DFT results

Y2SiO4(CO3) (P-1)
functional: r2SCAN
hole mass (at 38° from the normal to the ac plane): 2.9 m_e
hole mass (at 35° from a): 10 m_e
hole mass (at 18° from c): 32 m_e

Tl3Pb2PaS6 (C2/m)
functional: r²SCAN+rVV10
hole mass (along [101]): 0.84 m_e
hole mass (along b): 1.1 m_e
hole mass (at 3° from [10−1]): 1.6 m_e

Co3B7O13Br (F222)
functional: r²SCAN+U
hole mass (along c): 6.6 m_e
hole mass (along b): 9.3 m_e
hole mass (along a): 19 m_e

C4H8AgN3S (P21/m)
functional: r²SCAN+rVV10
hole mass (along b): 8.9 m_e
hole mass (at 10° from [10−1]): 11 m_e
hole mass (at 11° from [101]): 14 m_e